Relaxed structures from a DFT study of the reaction NH3(g) + C2H5* → NH2* + C2H6(g) (exchange with a surface group; the molecule's H atom bonds to the surface group's C atom, and the rest of the molecule stays on the surface) at a surface Ga atom on otherwise clean GaN(10-10)

They can include metastable forms and reference structures, such as a clean host or a free molecule. Learned potentials proposed many of the starting structures, and made any amorphous part.

A slab (C2Ga48H25N49), relaxed in r2SCAN+rVV10 with the first 48 atoms held:
124
Lattice="12.7076 0 0 0 10.3482 0 0 0 25" pbc="T T F"
H 0 4.658 6
H 3.177 4.658 6
H 6.354 4.658 6
H 9.531 4.658 6
H 0 9.832 6
H 3.177 9.832 6
H 6.354 9.832 6
H 9.531 9.832 6
H 0 2.281 6.529
H 3.177 2.281 6.529
H 6.354 2.281 6.529
H 9.531 2.281 6.529
H 0 7.455 6.529
H 3.177 7.455 6.529
H 6.354 7.455 6.529
H 9.531 7.455 6.529
Ga 0 0 7.483
Ga 3.177 0 7.483
Ga 6.354 0 7.483
Ga 9.531 0 7.483
N 0 1.949 7.483
N 3.177 1.949 7.483
N 6.354 1.949 7.483
N 9.531 1.949 7.483
Ga 0 5.174 7.483
Ga 3.177 5.174 7.483
Ga 6.354 5.174 7.483
Ga 9.531 5.174 7.483
N 0 7.123 7.483
N 3.177 7.123 7.483
N 6.354 7.123 7.483
N 9.531 7.123 7.483
Ga 1.589 2.587 8.4
Ga 4.765 2.587 8.4
Ga 7.942 2.587 8.4
Ga 11.119 2.587 8.4
N 1.589 4.536 8.4
N 4.765 4.536 8.4
N 7.942 4.536 8.4
N 11.119 4.536 8.4
Ga 1.589 7.761 8.4
Ga 4.765 7.761 8.4
Ga 7.942 7.761 8.4
Ga 11.119 7.761 8.4
N 1.589 9.71 8.4
N 4.765 9.71 8.4
N 7.942 9.71 8.4
N 11.119 9.71 8.4
N 1.598 1.931 10.221
N 4.774 1.926 10.214
N 7.932 1.931 10.222
N 11.113 1.93 10.224
Ga 1.587 5.127 10.243
Ga 4.769 5.135 10.234
Ga 7.943 5.124 10.244
N 1.588 7.094 10.22
N 4.765 7.099 10.219
N 7.942 7.092 10.218
N 11.12 7.095 10.22
Ga 1.587 10.318 10.243
Ga 4.767 10.318 10.241
Ga 7.943 10.322 10.238
Ga 11.119 10.315 10.244
Ga 11.116 5.126 10.251
Ga 0.005 2.583 11.104
Ga 3.204 2.569 11.136
Ga 9.51 2.585 11.131
Ga 3.174 7.77 11.094
Ga 6.357 7.764 11.095
Ga 9.53 7.754 11.103
Ga 12.706 7.762 11.104
Ga 6.344 2.571 11.168
N 0.002 4.522 11.169
N 3.189 4.517 11.157
N 6.343 4.519 11.16
N 9.526 4.525 11.171
N 3.177 9.7 11.158
N 6.359 9.696 11.158
N 9.527 9.692 11.16
N 12.706 9.698 11.166
N 0.008 1.908 13
N 3.195 1.929 12.984
N 6.342 1.937 13.002
N 9.523 1.915 12.995
Ga 3.142 5.126 13.016
Ga 6.413 5.11 13.025
N -0.001 7.08 12.998
N 3.177 7.073 12.989
N 6.357 7.071 12.989
N 9.527 7.079 12.997
Ga 9.506 5.116 13.101
Ga 12.706 5.129 13.094
Ga -0.001 10.312 13.09
Ga 3.173 10.335 13.072
Ga 6.352 10.346 13.053
Ga 9.538 10.321 13.058
Ga 1.609 2.715 13.635
Ga 11.116 2.724 13.609
Ga 1.59 7.905 13.623
Ga 4.768 7.916 13.586
Ga 7.94 7.902 13.625
Ga 11.116 7.902 13.627
Ga 7.929 2.662 13.844
N 1.597 4.519 13.9
N 4.766 4.5 13.855
N 7.931 4.515 13.93
N 11.115 4.514 13.897
N 1.593 9.693 13.893
N 4.769 9.695 13.868
N 7.94 9.7 13.91
N 11.112 9.694 13.9
Ga 4.768 2.519 14.01
H 4.765 4.822 14.823
H 7.967 0.647 15.303
N 7.953 1.646 15.616
H 2.621 1.133 15.809
C 4.607 2.023 15.924
H 5.085 1.05 16.076
H 7.119 1.804 16.173
H 8.764 1.834 16.195
H 2.608 2.875 16.186
C 3.141 1.93 16.355
H 5.127 2.766 16.543
H 3.029 1.697 17.418

A slab (C2Ga48H25N49), relaxed in r2SCAN+rVV10 with the first 48 atoms held:
124
Lattice="12.7076 0 0 0 10.3482 0 0 0 25" pbc="T T F"
H 0 4.658 6
H 3.177 4.658 6
H 6.354 4.658 6
H 9.531 4.658 6
H 0 9.832 6
H 3.177 9.832 6
H 6.354 9.832 6
H 9.531 9.832 6
H 0 2.281 6.529
H 3.177 2.281 6.529
H 6.354 2.281 6.529
H 9.531 2.281 6.529
H 0 7.455 6.529
H 3.177 7.455 6.529
H 6.354 7.455 6.529
H 9.531 7.455 6.529
Ga 0 0 7.483
Ga 3.177 0 7.483
Ga 6.354 0 7.483
Ga 9.531 0 7.483
N 0 1.949 7.483
N 3.177 1.949 7.483
N 6.354 1.949 7.483
N 9.531 1.949 7.483
Ga 0 5.174 7.483
Ga 3.177 5.174 7.483
Ga 6.354 5.174 7.483
Ga 9.531 5.174 7.483
N 0 7.123 7.483
N 3.177 7.123 7.483
N 6.354 7.123 7.483
N 9.531 7.123 7.483
Ga 1.589 2.587 8.4
Ga 4.765 2.587 8.4
Ga 7.942 2.587 8.4
Ga 11.119 2.587 8.4
N 1.589 4.536 8.4
N 4.765 4.536 8.4
N 7.942 4.536 8.4
N 11.119 4.536 8.4
Ga 1.589 7.761 8.4
Ga 4.765 7.761 8.4
Ga 7.942 7.761 8.4
Ga 11.119 7.761 8.4
N 1.589 9.71 8.4
N 4.765 9.71 8.4
N 7.942 9.71 8.4
N 11.119 9.71 8.4
N 1.598 1.931 10.221
N 4.774 1.926 10.215
N 7.931 1.931 10.222
N 11.112 1.929 10.222
Ga 1.587 5.128 10.243
Ga 4.769 5.135 10.234
Ga 7.943 5.124 10.243
N 1.588 7.094 10.221
N 4.765 7.099 10.22
N 7.942 7.092 10.218
N 11.12 7.095 10.221
Ga 1.588 10.317 10.244
Ga 4.767 10.317 10.242
Ga 7.942 10.323 10.238
Ga 11.119 10.315 10.243
Ga 11.116 5.127 10.251
Ga 0.003 2.583 11.099
Ga 3.205 2.569 11.134
Ga 9.509 2.585 11.129
Ga -0.001 7.761 11.104
Ga 3.175 7.77 11.095
Ga 6.357 7.765 11.096
Ga 9.53 7.754 11.103
Ga 6.344 2.571 11.171
N 0.003 4.522 11.17
N 3.189 4.517 11.158
N 6.344 4.519 11.16
N 9.526 4.525 11.171
N 3.177 9.7 11.16
N 6.36 9.697 11.159
N 9.526 9.691 11.159
N 12.706 9.697 11.165
N 0.005 1.907 12.993
N 3.195 1.928 12.985
N 6.34 1.939 13.006
N 9.522 1.915 12.991
Ga 3.146 5.125 13.018
Ga 6.414 5.109 13.025
N 0 7.08 12.999
N 3.177 7.073 12.991
N 6.357 7.071 12.99
N 9.527 7.079 12.998
Ga 6.352 -0.001 13.056
Ga 9.506 5.117 13.101
Ga 12.705 5.13 13.096
Ga -0.001 10.312 13.088
Ga 3.173 10.335 13.078
Ga 9.537 10.32 13.055
Ga 1.605 2.717 13.616
Ga 11.114 2.725 13.605
Ga 1.591 7.907 13.626
Ga 4.769 7.917 13.589
Ga 7.94 7.903 13.626
Ga 11.116 7.903 13.628
Ga 7.929 2.661 13.845
N 1.599 4.515 13.9
N 4.769 4.5 13.854
N 7.932 4.515 13.931
N 11.115 4.513 13.898
N 1.591 9.695 13.894
N 4.77 9.695 13.868
N 7.941 9.7 13.91
N 11.112 9.695 13.899
Ga 4.763 2.521 14.02
H 4.773 4.83 14.82
H 7.986 0.646 15.303
N 8.008 1.645 15.615
C 4.65 2.027 15.936
H 5.257 1.131 16.101
H 3.625 1.681 16.116
H 8.858 1.813 16.143
H 7.216 1.826 16.224
H 5.973 3.605 16.713
C 4.995 3.151 16.915
H 4.264 3.962 16.854
H 4.999 2.815 17.956

A slab (C2Ga48H25N49), relaxed in r2SCAN+rVV10 with the first 48 atoms held:
124
Lattice="12.7076 0 0 0 10.3482 0 0 0 25" pbc="T T F"
H 0 4.658 6
H 3.177 4.658 6
H 6.354 4.658 6
H 9.531 4.658 6
H 0 9.832 6
H 3.177 9.832 6
H 6.354 9.832 6
H 9.531 9.832 6
H 0 2.281 6.529
H 3.177 2.281 6.529
H 6.354 2.281 6.529
H 9.531 2.281 6.529
H 0 7.455 6.529
H 3.177 7.455 6.529
H 6.354 7.455 6.529
H 9.531 7.455 6.529
Ga 0 0 7.483
Ga 3.177 0 7.483
Ga 6.354 0 7.483
Ga 9.531 0 7.483
N 0 1.949 7.483
N 3.177 1.949 7.483
N 6.354 1.949 7.483
N 9.531 1.949 7.483
Ga 0 5.174 7.483
Ga 3.177 5.174 7.483
Ga 6.354 5.174 7.483
Ga 9.531 5.174 7.483
N 0 7.123 7.483
N 3.177 7.123 7.483
N 6.354 7.123 7.483
N 9.531 7.123 7.483
Ga 1.589 2.587 8.4
Ga 4.765 2.587 8.4
Ga 7.942 2.587 8.4
Ga 11.119 2.587 8.4
N 1.589 4.536 8.4
N 4.765 4.536 8.4
N 7.942 4.536 8.4
N 11.119 4.536 8.4
Ga 1.589 7.761 8.4
Ga 4.765 7.761 8.4
Ga 7.942 7.761 8.4
Ga 11.119 7.761 8.4
N 1.589 9.71 8.4
N 4.765 9.71 8.4
N 7.942 9.71 8.4
N 11.119 9.71 8.4
N 1.598 1.931 10.223
N 4.774 1.926 10.216
N 7.93 1.932 10.224
N 11.112 1.929 10.223
Ga 1.586 5.127 10.243
Ga 4.769 5.134 10.234
Ga 7.944 5.123 10.243
N 1.588 7.094 10.22
N 4.765 7.099 10.22
N 7.943 7.092 10.217
N 11.12 7.095 10.22
Ga 1.587 10.317 10.243
Ga 4.767 10.318 10.241
Ga 7.944 10.323 10.237
Ga 11.119 10.315 10.244
Ga 11.115 5.127 10.251
Ga 0.002 2.583 11.101
Ga 3.206 2.568 11.139
Ga 9.509 2.585 11.13
Ga -0.001 7.761 11.104
Ga 3.174 7.77 11.093
Ga 6.359 7.765 11.093
Ga 9.531 7.754 11.102
Ga 6.342 2.57 11.174
N 0.002 4.522 11.17
N 3.188 4.516 11.156
N 6.344 4.518 11.158
N 9.526 4.525 11.171
N -0.001 9.697 11.166
N 3.175 9.7 11.156
N 6.361 9.697 11.154
N 9.527 9.691 11.159
N 0.005 1.907 12.994
N 3.197 1.926 12.996
N 6.336 1.936 13.013
N 9.52 1.914 12.994
Ga 3.144 5.126 13.015
Ga 6.415 5.11 13.023
N 0 7.08 12.999
N 3.175 7.073 12.987
N 6.36 7.071 12.986
N 9.528 7.078 12.997
Ga 6.354 10.345 13.049
Ga 9.506 5.116 13.101
Ga 12.705 5.13 13.094
Ga 0 10.311 13.09
Ga 3.172 10.333 13.072
Ga 9.539 10.32 13.056
Ga 1.605 2.718 13.621
Ga 11.113 2.724 13.608
Ga 1.59 7.906 13.625
Ga 4.77 7.912 13.583
Ga 7.941 7.901 13.625
Ga 11.116 7.902 13.628
Ga 7.927 2.66 13.85
N 4.77 4.508 13.843
N 1.598 4.516 13.898
N 7.932 4.514 13.929
N 11.115 4.513 13.898
N 1.594 9.695 13.897
N 4.772 9.691 13.851
N 7.941 9.699 13.908
N 11.113 9.694 13.9
Ga 4.766 2.523 14.03
H 4.768 4.829 14.812
H 7.981 0.636 15.294
N 7.964 1.633 15.614
C 4.612 2.314 16
H 7.132 1.783 16.176
H 8.776 1.819 16.193
H 3.701 2.882 16.234
H 3.679 0.373 16.277
H 5.404 0.318 16.436
H 5.415 2.92 16.447
C 4.531 0.938 16.656
H 4.431 1.015 17.743

A slab (Ga48H19N49), relaxed in r2SCAN+rVV10 with the first 48 atoms held:
116
Lattice="12.7076 0 0 0 10.3482 0 0 0 25" pbc="T T F"
H 0 4.658 6
H 3.177 4.658 6
H 6.354 4.658 6
H 9.531 4.658 6
H 0 9.832 6
H 3.177 9.832 6
H 6.354 9.832 6
H 9.531 9.832 6
H 0 2.281 6.529
H 3.177 2.281 6.529
H 6.354 2.281 6.529
H 9.531 2.281 6.529
H 0 7.455 6.529
H 3.177 7.455 6.529
H 6.354 7.455 6.529
H 9.531 7.455 6.529
Ga 0 0 7.483
Ga 3.177 0 7.483
Ga 6.354 0 7.483
Ga 9.531 0 7.483
N 0 1.949 7.483
N 3.177 1.949 7.483
N 6.354 1.949 7.483
N 9.531 1.949 7.483
Ga 0 5.174 7.483
Ga 3.177 5.174 7.483
Ga 6.354 5.174 7.483
Ga 9.531 5.174 7.483
N 0 7.123 7.483
N 3.177 7.123 7.483
N 6.354 7.123 7.483
N 9.531 7.123 7.483
Ga 1.589 2.587 8.4
Ga 4.765 2.587 8.4
Ga 7.942 2.587 8.4
Ga 11.119 2.587 8.4
N 1.589 4.536 8.4
N 4.765 4.536 8.4
N 7.942 4.536 8.4
N 11.119 4.536 8.4
Ga 1.589 7.761 8.4
Ga 4.765 7.761 8.4
Ga 7.942 7.761 8.4
Ga 11.119 7.761 8.4
N 1.589 9.71 8.4
N 4.765 9.71 8.4
N 7.942 9.71 8.4
N 11.119 9.71 8.4
N 1.602 1.935 10.245
N 4.752 1.922 10.196
N 7.958 1.922 10.196
N 11.104 1.933 10.245
Ga 1.586 5.125 10.248
Ga 4.762 5.14 10.229
Ga 7.954 5.129 10.24
N 1.591 7.094 10.225
N 4.755 7.098 10.217
N 7.95 7.092 10.217
N 11.118 7.094 10.223
Ga 1.586 10.317 10.248
Ga 4.764 10.314 10.236
Ga 7.951 10.314 10.237
Ga 11.113 5.123 10.256
Ga 11.114 10.316 10.252
Ga 6.358 2.581 11.06
Ga 12.703 2.584 11.123
N 6.342 4.527 11.138
Ga 3.174 7.774 11.103
Ga 6.357 7.752 11.083
Ga 9.532 7.763 11.114
Ga 12.704 7.761 11.108
N 6.355 9.673 11.122
Ga 3.213 2.568 11.159
Ga 9.494 2.577 11.175
N 0.004 4.522 11.175
N 3.192 4.514 11.173
N 9.525 4.516 11.177
N 0 9.698 11.168
N 3.178 9.709 11.172
N 9.528 9.702 11.177
N 6.36 1.893 12.802
N 12.706 1.913 13.022
Ga 3.144 5.129 13.032
Ga 6.421 5.128 13.001
N 0.001 7.077 13.001
N 3.186 7.076 13.005
N 6.347 7.073 12.98
N 9.525 7.066 13
Ga 6.369 10.322 12.999
N 3.242 1.934 13.085
N 9.458 1.923 13.091
Ga 9.501 5.101 13.108
Ga 12.699 5.126 13.1
Ga 3.181 10.33 13.098
Ga 9.518 10.328 13.113
Ga 12.703 10.311 13.095
Ga 1.587 7.904 13.63
Ga 4.776 7.934 13.6
Ga 7.94 7.898 13.626
Ga 11.11 7.895 13.632
Ga 1.606 2.717 13.655
Ga 11.085 2.714 13.662
Ga 4.93 2.539 13.89
Ga 7.777 2.655 13.889
N 1.598 4.519 13.907
N 4.778 4.484 13.866
N 7.916 4.511 13.916
N 11.113 4.511 13.902
N 1.594 9.694 13.894
N 4.79 9.718 13.879
N 7.918 9.688 13.889
N 11.114 9.686 13.897
H 4.806 4.808 14.833
N 6.282 2.245 15.373
H 6.289 1.272 15.677
H 6.274 2.821 16.21
